Simulation summary

- β-Si3N4, O dopant on a N site neighboring a Mg dopant on a Si site, charge +1, spin 1, on the N site with 3 Si at a mean 1.74 Å, about C1 symmetry, nucleus: N with 2 Si at 1.74 Å and 1 Mg at 1.97 Å, with the most spin: HSE isotropic hyperfine parameter A_iso of ¹⁴N 11.9 MHz, axial part b of the ¹⁴N hyperfine interaction (A∥ = a_iso + 2b) 17.6 MHz, ¹⁴N NQCC 4.75 MHz, asymmetry parameter η 0.66, integrated spin magnetization in the atom's Voronoi volume 0.731 electrons, atomic s spin population ρ_s (PAW sphere) 0.018 electrons